Cu2In [Fd-3m] by WC => ΔH_f 0.0 eV/atom [lab value: Cu2In (η, P63/mmc): formation enthalpy = -24 kJ/mol]
ordered In₀.₅Al₀.₅N [Pmn2₁, no. 31] by DFT-PBEsol (remark: without LO-TO splitting) => maximum zone-center phonon frequency (no LO-TO splitting) 718 1/cm
TaRuIrRh [Pmmm, no. 47], lattice parameters set to TaRuIrCo values by DFT (r2SCAN) => EPC constant λ 0.306, average distance an electron travels between collisions at 300 K 12.25 nm
Co2RuSi2 [I4/mmm], +1% biaxial strain in the (001) plane by PET-OMat-S (machine-learned potential) (remark: without LO-TO splitting) => maximum zone-center phonon frequency (no LO-TO splitting) 520 1/cm